PBEsol gives WIn8 (I4/mmm) a density of electronic states g(E) within roughly 0.2 eV on either side of the Fermi level of 0.622 states/eV per atom. r2SCAN gives titanium tritelluride (P4/mmm) a density of electronic states g(E) within roughly 0.2 eV on either side of the Fermi level of 0.488 states/eV per atom, an average v$_F$ of 7.814 10⁵ m/s, a spin polarization P close to the Fermi level of 47.04 % and a largest atomic spin magnetic moment of 1.644 μ_B.